First-principles data

With r2SCAN+rVV10, we obtain for TiRh2Al in I4/mmm a D(E) averaged from about 0.2 eV below to about 0.2 eV above EF of 0.326 states/eV per atom and a mean Fermi speed of 5.431 10⁵ m/s.

With r2SCAN, we obtain for the (110) surface of AgIn4 in I4/mmm (9.3 Å film) (remark: doubtful) a D(E) averaged from about 0.2 eV below to about 0.2 eV above EF of 0.435 states/eV per atom.

Calculations on tetragonal ScZr₂Ni₂ in P4/mbm, no. 127 with r2SCAN+rVV10 yield a D(E) averaged from about 0.2 eV below to about 0.2 eV above EF of 0.919 states/eV per atom.

Calculations on tetragonal CaRh₂GaSi in I4mm, no. 107 with MS0 yield a D(E) averaged from about 0.2 eV below to about 0.2 eV above EF of 0.399 states/eV per atom.

Calculations on the (100) surface plane of orthorhombic CaAuIn in Pnma, no. 62 (d_slab = 14.6 Å) with LDA yield a D(E) averaged from about 0.2 eV below to about 0.2 eV above EF of 0.512 states/eV per atom.

With r2SCAN, we obtain for orthorhombic Sr₃Mg₂Au₃Sn in Amm2, no. 38 (remark: doubtful) a D(E) averaged from about 0.2 eV below to about 0.2 eV above EF of 0.556 states/eV per atom.

Calculations on Mg3Ni2In2 in R-3m with HSE06 yield a D(E) averaged from about 0.2 eV below to about 0.2 eV above EF of 0.250 states/eV per atom.

With MS-B86bl, we obtain for the (001) surface plane of orthorhombic Sc₂ZrN₃ in Immm, no. 71 (d_slab = 4.8 Å) a D(E) averaged from about 0.2 eV below to about 0.2 eV above EF of 0.328 states/eV per atom.

Calculations on the (101̄0) surface plane of hexagonal La₆IrSn₂ in P6̄2m, no. 189 (d_slab = 22.0 Å) with HSE06 yield a D(E) averaged from about 0.2 eV below to about 0.2 eV above EF of 0.753 states/eV per atom.

Calculations on a (110) film of Sr2CaMg3 (about 9 Å thick (on the ordered crystal's own axes), with Ba for the outermost Ca) with PBEsol yield a D(E) averaged from about 0.2 eV below to about 0.2 eV above EF of 1.175 states/eV per atom.

Calculations on the (100) surface plane of tetragonal YPd₇Si₂ in I4/mmm, no. 139 (d_slab = 6.0 Å) with PBEsol yield a D(E) averaged from about 0.2 eV below to about 0.2 eV above EF of 0.398 states/eV per atom.

With r2SCAN+D3(BJ), we obtain for TiPdIn in P63/mmc a D(E) averaged from about 0.2 eV below to about 0.2 eV above EF of 0.699 states/eV per atom.

Calculations on the (100) surface plane of orthorhombic NiSe₂ (d_slab = 4.8 Å) with r2SCAN yield a D(E) averaged from about 0.2 eV below to about 0.2 eV above EF of 0.913 states/eV per atom.

Calculations on the (0001) surface plane of trigonal CdSb₂ in P3̄m1, no. 164 (d_slab = 21.9 Å) with r2SCAN+D4 yield a D(E) averaged from about 0.2 eV below to about 0.2 eV above EF of 0.565 states/eV per atom.

Calculations on monoclinic La₂PtSn₂ in C2/m, no. 12 with r2SCAN+rVV10 yield a D(E) averaged from about 0.2 eV below to about 0.2 eV above EF of 0.547 states/eV per atom.

With r2SCAN+SOC, we obtain for the (101̄0) surface plane of hexagonal SrLa₂Cu₆ in P6/mmm, no. 191 (d_slab = 6.4 Å) a D(E) averaged from about 0.2 eV below to about 0.2 eV above EF of 0.849 states/eV per atom.